{"compound": "amorphous InGaZnO4 (cooled at 270 K/ps)", "system": "In atom (bonded to 6 O; 3.97 Å from the defect) at an O vacancy holding one H (charge -1; as H on metal; the missing O was bonded to 2 In and 2 Ga; nearest metals Ga at 1.8 Å, Ga at 2.3 Å, In at 2.5 Å, Zn at 3.4 Å and In at 3.5 Å)", "method": "HSE06 on r2SCAN geometries", "remark": "such values missed their lab check, which had only other elements; a learned potential made the glass; the structure isn't a minimum in HSE06; it may ionize in a larger cell; metals trap two of the electrons, and in HSE06 such forms are almost never as stable as charge +1; includes a lasting rearrangement of the glass", "quadrupole coupling C_Q of ¹¹⁵In [MHz]": 249}